Simulation summary

1. gas-phase reaction W(iBu)Cl5 → WCl5 + iBu: a collision-limit estimate on PBE0-D3(BJ) (remark: not checked against measurements; spin-orbit coupling is treated only roughly) log10 of an upper bound on the high-pressure rate constant in s⁻¹ (200 °C) 10.7, log10 of an upper bound on the high-pressure rate constant in s⁻¹ (300 °C) 12.4
2. gas-phase reaction Al(vinyl)3 → Al(vinyl)2 + vinyl: a collision-limit estimate on ωB97M-V//PBE0-D3(BJ) (remark: not checked against measurements) log10 of an upper bound on the high-pressure rate constant in s⁻¹ (200 °C) -24.4, log10 of an upper bound on the high-pressure rate constant in s⁻¹ (300 °C) -16.8, log10 of an upper bound on the high-pressure rate constant in s⁻¹ (400 °C) -11.4
3. gas-phase reaction Ga(Me-amd) → Ga + Me-amd, Me-amd: N,N'-dimethylacetamidinato: a collision-limit estimate on PBE0-D3(BJ) (remark: not checked against measurements) log10 of an upper bound on the high-pressure rate constant in s⁻¹ (200 °C) -21.7, log10 of an upper bound on the high-pressure rate constant in s⁻¹ (300 °C) -15.1, log10 of an upper bound on the high-pressure rate constant in s⁻¹ (400 °C) -10.4
4. gas-phase reaction TiH → Ti + H: a collision-limit estimate on r2SCAN-D4//PBE0-D3(BJ) (remark: not checked against measurements; a ground state's spin is unsure) log10 of an upper bound on the high-pressure rate constant in s⁻¹ (200 °C) -16.4, log10 of an upper bound on the high-pressure rate constant in s⁻¹ (300 °C) -10.9, log10 of an upper bound on the high-pressure rate constant in s⁻¹ (400 °C) -7.0
5. the gas-phase reaction Hf(NMe2)3(dmp) → Hf(NMe2)3 + dmp, dmp: 3-dimethylaminopropyl: a collision-limit estimate on CCSD(T)//PBE0-D3(BJ) (remark: not checked against measurements) log10 of an upper bound on the high-pressure rate constant in s⁻¹ (200 °C) -18.6, log10 of an upper bound on the high-pressure rate constant in s⁻¹ (300 °C) -11.6, log10 of an upper bound on the high-pressure rate constant in s⁻¹ (400 °C) -6.7
6. gas-phase reaction [Sc(tBu)3]2 → 2 Sc(tBu)3: a collision-limit estimate on PBE0-D3(BJ) (remark: not checked against measurements; the functionals disagree widely; a species has a lower, rearranged form) log10 of an upper bound on the high-pressure rate constant in s⁻¹ (200 °C) 10.3, log10 of an upper bound on the high-pressure rate constant in s⁻¹ (300 °C) 12.3
7. the gas-phase reaction LaCp2Cl → LaCp2 + Cl: a collision-limit estimate on ωB97M-V//PBE0-D3(BJ) (remark: not checked against measurements) log10 of an upper bound on the high-pressure rate constant in s⁻¹ (200 °C) -43.9, log10 of an upper bound on the high-pressure rate constant in s⁻¹ (300 °C) -33.5, log10 of an upper bound on the high-pressure rate constant in s⁻¹ (400 °C) -26.2
8. gas-phase reaction Si(NMe2)3(OMe) → Si(NMe2)2(OMe) + NMe2: a collision-limit estimate on ωB97M-V//PBE0-D3(BJ) (remark: not checked against measurements) log10 of an upper bound on the high-pressure rate constant in s⁻¹ (200 °C) -26.5, log10 of an upper bound on the high-pressure rate constant in s⁻¹ (300 °C) -18.3, log10 of an upper bound on the high-pressure rate constant in s⁻¹ (400 °C) -12.6
9. the gas-phase reaction InH(NMe2)2 → In(NMe2)2 + H: a collision-limit estimate on r2SCAN-D4//PBE0-D3(BJ) (remark: not checked against measurements) log10 of an upper bound on the high-pressure rate constant in s⁻¹ (200 °C) -12.5, log10 of an upper bound on the high-pressure rate constant in s⁻¹ (300 °C) -7.4, log10 of an upper bound on the high-pressure rate constant in s⁻¹ (400 °C) -3.8
10. gas-phase reaction TiCl3(OSiH3) → TiCl2(OSiH3) + Cl: a collision-limit estimate on ωB97M(2)//PBE0-D3(BJ) (remark: not checked against measurements) log10 of an upper bound on the high-pressure rate constant in s⁻¹ (200 °C) -24.7, log10 of an upper bound on the high-pressure rate constant in s⁻¹ (300 °C) -17.3, log10 of an upper bound on the high-pressure rate constant in s⁻¹ (400 °C) -12.1
11. gas-phase reaction BiMe3 → BiMe2 + Me: a collision-limit estimate on ωB97M-V//PBE0-D3(BJ) (remark: not checked against measurements) log10 of an upper bound on the high-pressure rate constant in s⁻¹ (200 °C) -5.2, log10 of an upper bound on the high-pressure rate constant in s⁻¹ (300 °C) -1.1, log10 of an upper bound on the high-pressure rate constant in s⁻¹ (400 °C) 1.7
12. gas-phase reaction [InCl2(NEtMe)]2 → 2 InCl2(NEtMe): a collision-limit estimate on CCSD(T)//PBE0-D3(BJ) (remark: not checked against measurements) log10 of an upper bound on the high-pressure rate constant in s⁻¹ (200 °C) -7.7, log10 of an upper bound on the high-pressure rate constant in s⁻¹ (300 °C) -2.7, log10 of an upper bound on the high-pressure rate constant in s⁻¹ (400 °C) 0.7
13. gas-phase reaction Al(mmp)3 → Al(mmp)2 + mmp, mmp: 1-methoxy-2-methyl-2-propoxo: a collision-limit estimate on r2SCAN-D4//PBE0-D3(BJ) (remark: not checked against measurements) log10 of an upper bound on the high-pressure rate constant in s⁻¹ (200 °C) -32.0, log10 of an upper bound on the high-pressure rate constant in s⁻¹ (300 °C) -22.6, log10 of an upper bound on the high-pressure rate constant in s⁻¹ (400 °C) -16.1
14. gas-phase reaction Zr(nPr)4 → Zr(nPr)3 + nPr: a collision-limit estimate on ωB97M(2)//PBE0-D3(BJ) (remark: not checked against measurements) log10 of an upper bound on the high-pressure rate constant in s⁻¹ (200 °C) -12.6, log10 of an upper bound on the high-pressure rate constant in s⁻¹ (300 °C) -6.8, log10 of an upper bound on the high-pressure rate constant in s⁻¹ (400 °C) -2.8
15. gas-phase reaction InH3(PH3) → InH3 + PH3: a collision-limit estimate on PBE0-D3(BJ) (remark: not checked against measurements) log10 of an upper bound on the high-pressure rate constant in s⁻¹ (200 °C) 11.0, log10 of an upper bound on the high-pressure rate constant in s⁻¹ (300 °C) 11.8, log10 of an upper bound on the high-pressure rate constant in s⁻¹ (400 °C) 12.3
16. the gas-phase reaction Ru(CO)4(SMe2) → Ru(CO)4 + Me2S: a collision-limit estimate on r2SCAN-D4//PBE0-D3(BJ) (remark: not checked against measurements) log10 of an upper bound on the high-pressure rate constant in s⁻¹ (200 °C) 5.7, log10 of an upper bound on the high-pressure rate constant in s⁻¹ (300 °C) 8.0, log10 of an upper bound on the high-pressure rate constant in s⁻¹ (400 °C) 9.6
17. the gas-phase reaction [ZrF4]2 → 2 ZrF4: a collision-limit estimate on ωB97M-V//PBE0-D3(BJ) (remark: not checked against measurements) log10 of an upper bound on the high-pressure rate constant in s⁻¹ (200 °C) 6.6, log10 of an upper bound on the high-pressure rate constant in s⁻¹ (300 °C) 8.5, log10 of an upper bound on the high-pressure rate constant in s⁻¹ (400 °C) 9.9
18. gas-phase reaction InMe2Cl → InMe2 + Cl: a collision-limit estimate on PBE0-D3(BJ) (remark: not checked against measurements) log10 of an upper bound on the high-pressure rate constant in s⁻¹ (200 °C) -29.2, log10 of an upper bound on the high-pressure rate constant in s⁻¹ (300 °C) -21.1, log10 of an upper bound on the high-pressure rate constant in s⁻¹ (400 °C) -15.4
19. gas-phase reaction Sn(OtBu)2 → Sn(OtBu) + OtBu: a collision-limit estimate on ωB97M(2)//PBE0-D3(BJ) (remark: not checked against measurements) log10 of an upper bound on the high-pressure rate constant in s⁻¹ (200 °C) -19.3, log10 of an upper bound on the high-pressure rate constant in s⁻¹ (300 °C) -12.4, log10 of an upper bound on the high-pressure rate constant in s⁻¹ (400 °C) -7.6
20. the gas-phase reaction [Zr(vinyl)4]2 → 2 Zr(vinyl)4: a collision-limit estimate on ωB97M-V//PBE0-D3(BJ) (remark: not checked against measurements; at the collision or kT/h limit) log10 of an upper bound on the high-pressure rate constant in s⁻¹ (200 °C) 13.0
21. gas-phase reaction MnCp(CO)2(PEt3) → MnCp(CO)(PEt3) + CO: a collision-limit estimate on ωB97M-V//PBE0-D3(BJ) (remark: not checked against measurements; the functionals disagree widely) log10 of an upper bound on the high-pressure rate constant in s⁻¹ (200 °C) 0.8, log10 of an upper bound on the high-pressure rate constant in s⁻¹ (300 °C) 4.1, log10 of an upper bound on the high-pressure rate constant in s⁻¹ (400 °C) 6.4
22. gas-phase reaction MoBr3 → MoBr2 + Br: a collision-limit estimate on ωB97M-V//PBE0-D3(BJ) (remark: not checked against measurements) log10 of an upper bound on the high-pressure rate constant in s⁻¹ (200 °C) -16.9, log10 of an upper bound on the high-pressure rate constant in s⁻¹ (300 °C) -11.0, log10 of an upper bound on the high-pressure rate constant in s⁻¹ (400 °C) -6.8
23. gas-phase reaction WO(NEt2)4 → WO(NEt2)3 + NEt2: a collision-limit estimate on ωB97M(2)//PBE0-D3(BJ) (remark: not checked against measurements) log10 of an upper bound on the high-pressure rate constant in s⁻¹ (200 °C) -5.3, log10 of an upper bound on the high-pressure rate constant in s⁻¹ (300 °C) -0.5, log10 of an upper bound on the high-pressure rate constant in s⁻¹ (400 °C) 2.9
24. gas-phase reaction Ga(mmp) → Ga + mmp, mmp: 1-methoxy-2-methyl-2-propoxo: a collision-limit estimate on PBE0-D3(BJ) (remark: not checked against measurements) log10 of an upper bound on the high-pressure rate constant in s⁻¹ (200 °C) -27.8, log10 of an upper bound on the high-pressure rate constant in s⁻¹ (300 °C) -20.0, log10 of an upper bound on the high-pressure rate constant in s⁻¹ (400 °C) -14.5
25. the gas-phase reaction Pd(CO)3 → Pd(CO)2 + CO: a collision-limit estimate on ωB97M-V//PBE0-D3(BJ) (remark: not checked against measurements) log10 of an upper bound on the high-pressure rate constant in s⁻¹ (200 °C) 10.6, log10 of an upper bound on the high-pressure rate constant in s⁻¹ (300 °C) 11.8, log10 of an upper bound on the high-pressure rate constant in s⁻¹ (400 °C) 12.6
26. gas-phase reaction SiCl3(iPr-amd) → SiCl3 + iPr-amd, iPr-amd: N,N'-diisopropylacetamidinato: a collision-limit estimate on ωB97M-V//PBE0-D3(BJ) (remark: not checked against measurements) log10 of an upper bound on the high-pressure rate constant in s⁻¹ (200 °C) -25.6, log10 of an upper bound on the high-pressure rate constant in s⁻¹ (300 °C) -17.5, log10 of an upper bound on the high-pressure rate constant in s⁻¹ (400 °C) -11.8
27. gas-phase reaction Ag(thd) → Ag + thd, thd: 2,2,6,6-tetramethyl-3,5-heptanedionato: a collision-limit estimate on ωB97M(2)//PBE0-D3(BJ) (remark: not checked against measurements) log10 of an upper bound on the high-pressure rate constant in s⁻¹ (200 °C) -9.3, log10 of an upper bound on the high-pressure rate constant in s⁻¹ (300 °C) -4.5, log10 of an upper bound on the high-pressure rate constant in s⁻¹ (400 °C) -1.2
28. gas-phase reaction WCl5(CO) → WCl5 + CO: a collision-limit estimate on PBE0-D3(BJ) (remark: not checked against measurements; spin-orbit coupling is treated only roughly) log10 of an upper bound on the high-pressure rate constant in s⁻¹ (200 °C) 12.0, log10 of an upper bound on the high-pressure rate constant in s⁻¹ (300 °C) 12.9
29. gas-phase reaction Si(NMe2)(OMe)3 → Si(NMe2)(OMe)2 + OMe: a collision-limit estimate on PBE0-D3(BJ) (remark: not checked against measurements) log10 of an upper bound on the high-pressure rate constant in s⁻¹ (200 °C) -33.5, log10 of an upper bound on the high-pressure rate constant in s⁻¹ (300 °C) -24.3, log10 of an upper bound on the high-pressure rate constant in s⁻¹ (400 °C) -17.8
30. gas-phase reaction Be(OEt)2 → Be(OEt) + OEt: a collision-limit estimate on ωB97M(2)//PBE0-D3(BJ) (remark: not checked against measurements) log10 of an upper bound on the high-pressure rate constant in s⁻¹ (200 °C) -35.9, log10 of an upper bound on the high-pressure rate constant in s⁻¹ (300 °C) -26.2, log10 of an upper bound on the high-pressure rate constant in s⁻¹ (400 °C) -19.3
31. gas-phase reaction AuCl(N2) → AuCl + N2: a collision-limit estimate on CCSD(T)//PBE0-D3(BJ) (remark: not checked against measurements) log10 of an upper bound on the high-pressure rate constant in s⁻¹ (200 °C) 5.6, log10 of an upper bound on the high-pressure rate constant in s⁻¹ (300 °C) 7.7, log10 of an upper bound on the high-pressure rate constant in s⁻¹ (400 °C) 9.1
32. gas-phase reaction [Y(iBu)3]2 → 2 Y(iBu)3: a collision-limit estimate on ωB97M(2)//PBE0-D3(BJ) (remark: not checked against measurements) log10 of an upper bound on the high-pressure rate constant in s⁻¹ (200 °C) -1.2, log10 of an upper bound on the high-pressure rate constant in s⁻¹ (300 °C) 2.7, log10 of an upper bound on the high-pressure rate constant in s⁻¹ (400 °C) 5.4